Computed values

compound	case	theory	remark	result
amorphous Ga-Zn-O with Ga:Zn = 1:1	O atom (bonded to 1 Ga and 2 Zn; 3.52 Å from the defect) at an O vacancy (charge +2; the missing O was bonded to 1 Ga and 3 Zn; nearest metals Ga at 2.1 Å, Zn at 2.2 Å, Zn at 2.3 Å, Zn at 2.4 Å and Zn at 3.7 Å)	DFT-r2SCAN	such values missed their lab check; a learned potential made the glass	¹⁷O QCC (C_Q) 5.53 MHz; quadrupolar asymmetry parameter η_Q 0.20
amorphous In-Ga-Zn-O (In:Ga:Zn = 3:2:1)	O atom (bonded to 2 In, 1 Ga and 1 Zn; to 3 In and 1 Ga without the defect; 2.61 Å from the defect) at an O vacancy with one H 6.8 Å away (charge +1; as H on metal; the missing O was bonded to 2 In, 1 Ga and 1 Zn; the metals nearest to the vacant site are Zn at 1.9 Å, In at 1.9 Å, Ga at 2.3 Å, In at 2.5 Å and In at 3.4 Å)	HSE06 on r2SCAN geometries	such values missed their lab check; a learned potential made the glass; includes a lasting rearrangement of the glass; the sign means little, as η is near 1	¹⁷O QCC (C_Q) -3.49 MHz
amorphous In-Ga-Zn-O (In:Ga:Zn = 3:1:1)	O atom (bonded to 1 In and 2 Ga; to 2 In and 1 Ga without the defect; 3.62 Å from the defect) at an O vacancy with one H 2.2 Å away (charge -1; as H on metal; the missing O was bonded to 2 In and 1 Zn; the metals nearest to the vacant site are In at 1.6 Å, Zn at 1.7 Å, In at 2.4 Å, Ga at 3.3 Å and In at 3.5 Å)	HSE06 on r2SCAN geometries	such values missed their lab check; a learned potential made the glass; it may ionize in a larger cell; metals trap two of the electrons, and in HSE06 such forms are almost never as stable as charge +1	¹⁷O QCC (C_Q) 3.49 MHz
amorphous Ga-Zn oxide (Ga:Zn = 1:5)	O atom (bonded to 4 Zn; 3.62 Å from the defect) at an O vacancy holding two H (charge +2; as one H on metal and a hydroxyl; the missing O was bonded to 2 Ga and 1 Zn; nearest metals Ga at 1.7 Å, Zn at 2.0 Å, Ga at 2.9 Å, Zn at 3.0 Å and Ga at 3.3 Å)	HSE06 on r2SCAN geometries	such values missed their lab check; a learned potential made the glass	¹⁷O QCC (C_Q) -2.75 MHz
amorphous Ga-Zn oxide (Ga:Zn = 1:2)	O atom (neighbours Zn at 1.93 Å (which has 4 O), Zn at 1.94 Å (4 O), Zn at 1.96 Å (4 O), Zn at 2.05 Å (5 O); 2.56 Å from the defect) at an O vacancy (charge 0; the missing O was bonded to 1 Ga and 3 Zn; nearest metals Ga at 1.4 Å, Zn at 1.6 Å, Zn at 2.2 Å, Zn at 2.3 Å and Zn at 3.2 Å)	HSE06 on r2SCAN geometries	such values missed their lab check; a learned potential made the glass	¹⁷O QCC (C_Q) -1.52 MHz; quadrupolar asymmetry parameter η_Q 0.61
amorphous In-Zn-O with In:Zn = 2:1	O atom (bonded to 2 In and 2 Zn; to 3 In and 2 Zn without the defect; 2.98 Å from the defect) at an O vacancy (charge 0; the missing O was bonded to 3 In; nearest metals In at 1.7 Å, In at 2.3 Å, In at 2.5 Å, In at 3.0 Å and In at 3.2 Å)	DFT-r2SCAN	such values missed their lab check; a learned potential made the glass; the structure isn't a minimum in HSE06	¹⁷O QCC (C_Q) 4.24 MHz; quadrupolar asymmetry parameter η_Q 0.44
amorphous In-Ga-Zn-O (In:Ga:Zn = 1:3:6)	O atom (bonded to 4 Zn; 3.35 Å from the defect) at an O vacancy holding one H (charge -1; as H on metal; the missing O was bonded to 1 In, 1 Ga and 2 Zn; nearest metals Zn at 1.5 Å, Ga at 1.7 Å, Zn at 2.0 Å, In at 2.6 Å and Ga at 3.5 Å)	DFT-r2SCAN	such values missed their lab check; a learned potential made the glass; metals trap two of the electrons, and in HSE06 such forms are almost never as stable as charge +1	¹⁷O QCC (C_Q) 1.55 MHz; quadrupolar asymmetry parameter η_Q 0.86
amorphous In-Ga-Zn-O (In:Ga:Zn = 10:1:1)	O atom (bonded to 4 In; 3.15 Å from the defect) at an O vacancy (charge 0; the missing O was bonded to 4 In; nearest metals In at 1.4 Å, In at 2.1 Å, In at 2.2 Å, In at 2.5 Å and In at 3.8 Å)	DFT-r2SCAN	such values missed their lab check; a learned potential made the glass; it may ionize in a larger cell	¹⁷O QCC (C_Q) -1.93 MHz; quadrupolar asymmetry parameter η_Q 0.76
amorphous In-Ga-Zn-O (In:Ga:Zn = 1:2:1)	O atom (bonded to 1 In, 1 Ga and 1 Zn; 2.67 Å from the defect) at an O vacancy holding two H (charge +2; as one H on metal and a hydroxyl; the missing O was bonded to 2 Ga and 1 Zn; nearest metals Ga at 1.7 Å, Zn at 2.1 Å, Ga at 2.9 Å, Ga at 3.1 Å and Zn at 3.3 Å)	DFT-r2SCAN	such values missed their lab check; a learned potential made the glass; includes a lasting rearrangement of the glass	¹⁷O QCC (C_Q) 5.65 MHz; quadrupolar asymmetry parameter η_Q 0.31
amorphous-phase Ga2O3	O atom (bonded to 3 Ga; 3.51 Å from the defect) at an O vacancy holding one H (charge +1; as H on metal; the missing O was bonded to 3 Ga; nearest metals Ga at 2.0 Å, Ga at 2.0 Å, Ga at 2.2 Å, Ga at 3.1 Å and Ga at 3.3 Å)	DFT-r2SCAN	such values missed their lab check; a learned potential made the glass	¹⁷O QCC (C_Q) 6.08 MHz; quadrupolar asymmetry parameter η_Q 0.33
amorphous In-Zn-O with In:Zn = 1:1	O atom (bonded to 1 In and 3 Zn; 2.95 Å from the defect) at interstitial H (charge -1; as H on metal; nearest metals In at 1.8 Å, In at 1.9 Å, Zn at 2.9 Å, Zn at 3.0 Å and Zn at 3.2 Å)	DFT-r2SCAN	such values missed their lab check; a learned potential made the glass; usually not the lowest form at this charge	¹⁷O QCC (C_Q) 1.29 MHz; quadrupolar asymmetry parameter η_Q 0.88
amorphous In-Ga-O with In:Ga = 3:1	O atom (bonded to 2 In and 1 Ga; 2.78 Å from the defect) at an O vacancy (charge 0; the missing O was bonded to 2 In and 1 Ga; nearest metals In at 1.9 Å, In at 2.1 Å, Ga at 2.1 Å, In at 3.4 Å and In at 3.5 Å)	LAK on r2SCAN geometries	such values missed their lab check; a learned potential made the glass; it may ionize in a larger cell	¹⁷O QCC (C_Q) 5.39 MHz
amorphous In-Ga-O with In:Ga = 1:5	O atom (bonded to 2 In and 1 Ga at 1.93 to 2.13 Å), defect-free, quenched sample 7	HSE06 on r2SCAN geometries	such values missed their lab check; a learned potential made the glass; the sign means little, as η is near 1	¹⁷O QCC (C_Q) -5.42 MHz
a-InGaZnO4 model prepared by cooling at 3 K/ps	O atom (bonded to 2 In and 1 Zn; to 3 In and 1 Zn without the defect; 3.92 Å from the defect) at an O vacancy (charge +2; the missing O was bonded to 2 In and 1 Ga; nearest metals In at 2.0 Å, Ga at 2.1 Å, Ga at 2.5 Å, In at 2.7 Å and Ga at 3.3 Å)	LAK on r2SCAN geometries	such values missed their lab check; a learned potential made the glass; the sign means little, as η is near 1	¹⁷O QCC (C_Q) -3.14 MHz
amorphous In-Ga-Zn oxide (In:Ga:Zn = 1:3:2)	O atom (bonded to 2 Ga and 1 Zn at 1.80 to 1.98 Å), defect-free, quenched sample 6	HSE06 on r2SCAN geometries	such values missed their lab check; a learned potential made the glass	¹⁷O QCC (C_Q) 4.11 MHz
amorphous In-Ga-Zn-O (In:Ga:Zn = 4:1:1)	O atom (bonded to 3 In at 2.06 to 2.11 Å), defect-free, quenched sample 5	DFT-r2SCAN	such values missed their lab check; a learned potential made the glass	¹⁷O QCC (C_Q) 5.41 MHz; quadrupolar asymmetry parameter η_Q 0.47
amorphous In-Ga-O with In:Ga = 1:1	O atom (of a hydroxyl; neighbours Ga at 2.03 Å (which has 5 O), Ga at 2.10 Å (5 O), In at 2.31 Å (6 O); H at 0.971 Å; 0.97 Å from the defect) at interstitial H (charge +1; as a hydroxyl; nearest metals Ga at 2.5 Å, In at 2.6 Å, Ga at 2.6 Å, Ga at 2.7 Å and In at 2.8 Å)	DFT-r2SCAN	such values missed their lab check; a learned potential made the glass; includes a lasting rearrangement of the glass	¹⁷O QCC (C_Q) -6.73 MHz; quadrupolar asymmetry parameter η_Q 0.37
amorphous In-Zn-O with In:Zn = 1:2	O atom (bonded to 2 In and 2 Zn; 3.46 Å from the defect) at an O vacancy (charge 0; the missing O was bonded to 2 In and 2 Zn; nearest metals In at 1.7 Å, Zn at 2.1 Å, Zn at 2.4 Å, In at 2.6 Å and Zn at 3.2 Å)	HSE06 on r2SCAN geometries	such values missed their lab check; a learned potential made the glass; it may ionize in a larger cell	¹⁷O QCC (C_Q) 1.66 MHz
amorphous In-Ga-Zn-O (In:Ga:Zn = 1:1:4)	O atom (bonded to 1 Ga and 2 Zn; 3.04 Å from the defect) at an O vacancy holding one H (charge -1; as H on metal; the missing O was bonded to 1 In and 2 Zn; nearest metals Zn at 1.6 Å, Zn at 1.8 Å, In at 1.8 Å, Zn at 2.8 Å and In at 2.9 Å)	HSE06 on r2SCAN geometries	such values missed their lab check; a learned potential made the glass; metals trap two of the electrons, and in HSE06 such forms are almost never as stable as charge +1	¹⁷O QCC (C_Q) 4.95 MHz
amorphous In-Ga-Zn oxide (In:Ga:Zn = 2:1:2)	O atom (bonded to 2 In and 1 Ga; to 1 In, 1 Ga and 1 Zn without the defect; 2.58 Å from the defect) at an O vacancy with one H 2.2 Å away (charge -1; as H on metal; the missing O was bonded to 2 In and 1 Zn; the metals nearest to the vacant site are Zn at 1.7 Å, In at 2.0 Å, In at 2.4 Å, Zn at 2.9 Å and Ga at 3.5 Å)	LAK on r2SCAN geometries	such values missed their lab check; a learned potential made the glass; metals trap two of the electrons, and in HSE06 such forms are almost never as stable as charge +1	¹⁷O QCC (C_Q) 4.67 MHz
amorphous In-Zn-O with In:Zn = 1:5	O atom (bonded to 4 Zn; 2.72 Å from the defect) at an O vacancy (charge +2; the missing O was bonded to 4 Zn; nearest metals Zn at 1.7 Å, Zn at 2.4 Å, Zn at 2.7 Å, Zn at 2.9 Å and In at 3.1 Å)	DFT-r2SCAN	such values missed their lab check; a learned potential made the glass; includes a lasting rearrangement of the glass	¹⁷O QCC (C_Q) -2.44 MHz; quadrupolar asymmetry parameter η_Q 0.38
amorphous In-Ga-Zn-O (In:Ga:Zn = 5:1:6)	O atom (bonded to 4 In; 3.99 Å from the defect) at interstitial H (charge +1; as a hydroxyl; nearest metals Zn at 2.4 Å, Ga at 2.5 Å, In at 2.7 Å, In at 2.7 Å and In at 3.0 Å)	DFT-r2SCAN	such values missed their lab check; a learned potential made the glass; includes a lasting rearrangement of the glass	¹⁷O QCC (C_Q) 1.86 MHz; quadrupolar asymmetry parameter η_Q 0.49
amorphous In-Ga-Zn-O (In:Ga:Zn = 2:3:1)	O atom (bonded to 2 In and 1 Ga; 2.52 Å from the defect) at an O vacancy (charge +2; the missing O was bonded to 2 In and 2 Ga; nearest metals Ga at 2.1 Å, In at 2.3 Å, Ga at 2.4 Å, In at 2.7 Å and Ga at 3.3 Å)	LAK on r2SCAN geometries	such values missed their lab check; a learned potential made the glass	¹⁷O QCC (C_Q) 4.68 MHz
amorphous In-Ga-O with In:Ga = 2:1	O atom (bonded to 3 In and 1 Ga; 3.16 Å from the defect) at an O vacancy holding two H (charge +2; as one H on metal and a hydroxyl; the missing O was bonded to 2 In and 1 Ga; nearest metals Ga at 1.9 Å, In at 2.2 Å, In at 2.2 Å, In at 3.4 Å and In at 3.7 Å)	HSE06 on r2SCAN geometries	such values missed their lab check; a learned potential made the glass; the sign means little, as η is near 1	¹⁷O QCC (C_Q) 2.14 MHz